compound; space group; case; theory; remark; highest optical phonon frequency at Γ [cm-1]
InGaSb2; Pmm2; -; DFT-PBEsol; without LO-TO splitting; 156
WAlO₄; Cmmm, no. 65; -; MACE-MPA-0 (machine-learned potential); "doubtful: it relaxed to a cell whose proportions differ from the given one's by over 8%; without LO-TO splitting"; 757
scandium triiodide (ScI₃); R3̄, no. 148; biaxially strained by +3% in the (0001) plane; rVV10; without LO-TO splitting; 231
In₆Al₂O; Fm3̄m, no. 225; constrained to the Sc₆Al₂O lattice; DFT-r2SCAN; without LO-TO splitting; 288